structurally distorted (100)-oriented cubic TaN with a bare surface, surface Ta atom (bonded to 5 N, and to C of the adsorbate; 0.6 Å below the adsorbate-free surface's top heavy atom) beside reacted hexafluorobutadiene (split into C4F2 (on N and Ta) and 4 × F (on Ta)), coverage 0.65 per nm² by RPBE ΔSCF on r2SCAN+rVV10 geometries (remark: its lab check passed, but had no case like this; the thin slab distorts; the surface is metastable, as it has a lower form; the slab is probably too thin, so it may be 0.4 eV off; its calibration, in a metal, may not carry over; other products may be lower) -> binding energy Eb of the tantalum 4f7/2 level with respect to the Fermi energy after calibration to one experimental line 23.79 eV